DFT results

Formula  Symmetry  Case  Method  Result
Th7Ag3  No. 186  no spin  r2SCAN  atomic volume 30 Å³/atom
Sc2Co4NiZn3  R-3m  -  r2SCAN  highest magnetic moment on any atom 1.39 Bohr magnetons; volume magnetization μ_0M 0.00 T; absolute value of the spin polarization at E_F 0.0 %; magnetic energy difference ΔE = E_other − E_FM (lowest-energy other order) -64 meV per magnetic atom
SrRu2P2  I4/mmm  -  r²SCAN+rVV10  atomic volume 18 Å³/atom
K2CuRhBr6  No. 148  no spin  r²SCAN+rVV10  crystallographic density D_x 4.62 g/cc; cohesive energy per atom 3.11 eV per atom
AgBiOS  No. 129  -  HSE06+D3  magnetic moment per atom 0.0 Bohr magnetons per atom
YbBrF  No. 129  -  PBE  crystallographic density D_x 6.51 g/cc; E_hull (compound itself excluded from the hull) -10 meV atom⁻¹; cohesive energy per atom 4.21 eV per atom
ThNi4P2  P42/mnm  -  r2SCAN  ΔE_f -0.8 eV per atom
LuZr2Ga3  No. 63  -  r2SCAN  ΔE_f -0.7 eV per atom